[r2SCAN] amorphous InGaZnO4, O atom (bonded to 2 Ga and 1 Zn; 3.54 Å from the defect) at an O vacancy (charge 0; the missing O was bonded to 1 In, 1 Ga and 2 Zn; nearest metals In at 1.7 Å, Zn at 1.9 Å, Zn at 2.1 Å, Ga at 2.6 Å and In at 3.3 Å) (remark: such values missed their lab check; a learned potential made the glass): nuclear quadrupole coupling constant C_Q of ¹⁷O = 3.27 MHz, EFG tensor asymmetry = 0.59